At the DFT-PBEsol level, Li$_4$Tl$_2$Al$_2$Se$_3$S$_5$ (P1) shows a cell volume per atom of 22.7 Å³ per atom. According to mBEEF, a (110)-oriented surface of Y$_3$ScAg$_2$ (P4/mmm) (7.5 Å thick film) has a mean density of states in a window of roughly ±0.2 eV centred on E$_F$ of 1.200 states/eV per atom.